gaseous ScBr2(NH2), name: amidodibromoscandium by ωB97X-D3(BJ) -> Hirshfeld charge of the scandium atom 0.66 e, charge on each bromine atom by Hirshfeld partitioning -0.24 e, q_Hirshfeld(NH2 ligand) -0.17 e
gallium dangling bond back-bonded to three arsenic atoms near the interface of Al₂O₃ with the (110) surface of In₀.₅Ga₀.₅As, 0.8 Å inside In₀.₅Ga₀.₅As from its lower (110) interface with Al₂O₃ (interface 2) by HISS (remark: one site in one model; one charge is only metastable; the same calculation in HSE06 failed its lab check on Si and SiC) -> +1/0 trap level above the In₀.₅Ga₀.₅As valence band edge 1.44 eV, 0/-1 trap level above the In₀.₅Ga₀.₅As valence band edge 1.52 eV
4L WS₂ (AbA/BcB/CbC/AcA), site letters run upward through the stack, cations lowercase and anions uppercase by rev-vdW-DF2 with spin-orbit coupling (remark: not checked against measurements) -> Ev(Γ) vs. top-surface vacuum level -5.331 eV, layer-projected weight of the valence band maximum (VBM) on layer 1 from the bottom 9 %, layer-projected weight of the valence band maximum (VBM) on layer 2 from the bottom 41 %, layer-projected weight of the valence band maximum (VBM) on layer 3 from the bottom 41 %, layer-projected weight of the valence band maximum (VBM) on layer 4 from the bottom 9 %, vacuum-aligned CBM at fractional position 0.53 along Γ→K (top-side vacuum reference) -4.290 eV
gas-phase reaction Ti(OtBu)4 → Ti(OtBu)3 + OtBu by PBE0-D3(BJ) (remark: not checked against measurements) -> bond strength as the dissociation enthalpy at T = 298 K 396.1 kJ/mol, entropy of reaction, ΔS_rxn (T = 298 K, P = 1 bar) 238 J/(mol K)